harmonic transition-state theory on optB88-vdW//rev-vdW-DF2 predicts that the reaction Al(C2H5)(Cp)* → Al(C2H5)* + (Cp)* on Al-terminated NiAl(100) (remark: the same calculation in rev-vdW-DF2 missed its lab check on barriers; an adsorbate's ring lies on the surface, and has nearly left its metal) has a log₁₀ of the forward rate constant kf (s⁻¹) at 200 °C of 8.9, a log₁₀ of the forward rate constant kf (s⁻¹) at 300 °C of 9.7 and a log₁₀ of the forward rate constant kf (s⁻¹) at 400 °C of 10.3.